Calculated properties

| Crystal | Symmetry | Case | Method | Result |
|---|---|---|---|---|
| LiAgI2 | I41/amd | - | r²SCAN | ρ 5.42 g/cm3; energy relative to competing phases 39 meV/atom; cohesive energy of the solid 2.55 eV per atom |
| SrCuSF | P4/nmm | gap: HSE06, wavelength: 589, thickness: 500 | r2SCAN+rVV10 with independent particles and HSE06's gap, where absorption reaches 1 per μm | threshold energy hν for an absorption coefficient of 1 per micron 3.02 eV |
| TlAgF6 | P4212 | - | HSE | calculated direct gap Eg^dir 3.29 eV |
| TlCrF3 | P21/c | - | r2SCAN+U | maximum local magnetic moment 3.03 μ_B; Js 0.00 T; magnetic energy difference ΔE = E_other − EFM (lowest-energy other order) -5 meV per magnetic atom |
| MgI2 | Fd-3m | - | G0W0 with the Bethe-Salpeter equation (from r2SCAN) | calculated optical gap E_opt from G_0W_0 plus the Bethe-Salpeter equation 5.11 eV; lowest zero-momentum exciton energy EX (G0W0/BSE) 5.11 eV; calculated exciton binding energy Eb accounted for in the optical band gap 0.35 eV |
| Sc2RhSi2 | C2/c | - | r²SCAN | ρ 4.94 g/cm3; energy relative to competing phases 73 meV/atom; cohesive energy of the solid 5.55 eV per atom; DOS at the Fermi level 0.74 per eV per atom |
| Mn4FeH | I4/m | transition: Néel | PBE force theorem | Curie-Weiss temperature ΘCW from force-theorem exchange parameters -912 K |
| SrS·2H2O | P4mm | - | r2SCAN+rVV10 | volume 11.2 Å3/atom |
| HfFeRu4Ge2 | I41/amd | - | GGA-PBE | net spin moment 0.50 μB/atom |
| Cu2HgGeS4 | Pc | - | r²SCAN | formation energy -0.37 eV per atom |
| Mg2SiS4 | I-42m | - | GGA-PBE | formation energy -1.10 eV per atom |
| Na3Fe2O3N | P21 | - | r²SCAN | maximum local magnetic moment 3.37 μ_B; Js 0.00 T; magnetic energy difference ΔE = E_other − EFM (lowest-energy other order) -530 meV per magnetic atom |